Mn2AlGa5 (space group C222) / r²SCAN / E_f: -0.08 eV/atom
Ba6ScPbO2 (space group #225) / PBEsol / E_f: -1.07 eV/atom
wollastonite-type CaGeO3 / r2SCAN+rVV10 / E_f: -2.57 eV/atom; vs experiment: formation enthalpy -1285.3 kJ/mol (triclinic, 298 K)
Tl2Cu2HfSe4 (space group #12) / PBEsol / E_f: -0.63 eV/atom
InAlTe3 (space group #9) / PBEsol / E_f: -0.32 eV/atom
Ir5Pt (space group Cmmm) / PET-OMat-S (machine-learned potential) / E_f: 0.04 eV/atom
NiAu2Zn2 (space group #12) / SevenNet-l3i5 (machine-learned potential) / E_f: -0.16 eV/atom
BaZn2Ga5 (space group #71) / HSE06 (remark: doubtful: it includes the strain energy of another functional's geometry) / E_f: -0.24 eV/atom
La3Ag3In (space group P-1) / vdW-DF3-opt1 (remark: doubtful: it includes the strain energy of another functional's geometry) / E_f: -0.29 eV/atom
Ag2GeS2Se (space group #36) / PBEsol / E_f: -0.21 eV/atom
La3Cu2 (space group I4/mmm) / OFR2 (remark: doubtful: it includes the strain energy of another functional's geometry) / E_f: -0.08 eV/atom
La2Pt2GaGe5 (space group #38) / r²SCAN / E_f: -0.84 eV/atom